First-principles data

We ran DFT (PBEsol) on the (11-20) surface of KMg2Cd2As3 (R-3m) (4.4 Å film) and found that its electron affinity χ is 3.04 eV.

We ran r2SCAN+rVV10 on the (001) surface of CaBi2O4 (C2/m) (12.2 Å film) and found that its electron affinity χ is 3.40 eV.

When a (11-20)-oriented ordered In0.25Al0.75As0.5Sb0.5 surface (P3m1) (thickness t = 8.5 Å) is calculated with HSE03, the electron affinity χ is 3.66 eV.

We ran DFT-LDA on a two-dimensional crystal of 4H-silver monoiodide (P63mc) (4 layers thick) and found that its electron affinity χ is 4.41 eV.